Computed values

When CdGa6N2P5 (No. 5) (pair arrangement: intermediate) is calculated with HSE06 (remark: doubtful: it includes the strain energy of another functional's geometry), the interaction energy of the pair (negative for attraction) is -0.311 eV.
When As5Ga2In6P2Te (No. 156) (well-separated dopants) is calculated with SG4 (remark: doubtful: it includes the strain energy of another functional's geometry), the interaction energy of the pair (negative for attraction) is 0.260 eV.
We ran MS0 on Ti4MoRh11 (Amm2) (close pair) (remark: doubtful: it includes the strain energy of another functional's geometry) and found that its interaction energy of the pair (negative for attraction) is 0.106 eV.
When Re2Te12Zr13 (No. 8) (well-separated dopants) is calculated with PBEsol (remark: doubtful), the interaction energy of the pair (negative for attraction) is 1.108 eV.
We ran MACE-MPA-0+D3(BJ) (machine-learned potential) on In3TiGa5Sb9 (Cc) (far pair) and found that its interaction energy of the pair (negative for attraction) is -0.002 eV.
When Ag2Al9FeTi4 (No. 8) (well-separated dopants) is calculated with MACE-MPA-0 (machine-learned potential), the interaction energy of the pair (negative for attraction) is 0.239 eV.
We ran PET-OMat-S (machine-learned potential) on B2C13Mo10Zr10 (No. 1) (pair arrangement: intermediate) (remark: doubtful: the cells may differ in a second way, such as a distortion that only some of them made, so their differences needn't come from the stated change) and found that its interaction energy of the pair (negative for attraction) is 0.345 eV.
When Be8O7P (No. 8) (near pair) is calculated with PBEsol, the interaction energy of the pair (negative for attraction) is -4.612 eV.
When Ag2Cu4O7F (P1) (close pair) is calculated with HSE06 (remark: doubtful: it includes the strain energy of another functional's geometry), the interaction energy of the pair (negative for attraction) is -0.227 eV.
When Ir4SeO7 (P1) (middle pair) is calculated with HSE12s (remark: doubtful: it includes the strain energy of another functional's geometry), the interaction energy of the pair (negative for attraction) is -0.758 eV.
When Hf9Zr3N5F (Cm) (middle pair) is calculated with PET-OMat-S (machine-learned potential), the interaction energy of the pair (negative for attraction) is 0.026 eV.
When Br2Hf15Te10 (No. 8) (well-separated dopants) is calculated with r²SCAN+rVV10 (remark: doubtful: it includes the strain energy of another functional's geometry), the interaction energy of the pair (negative for attraction) is -0.021 eV.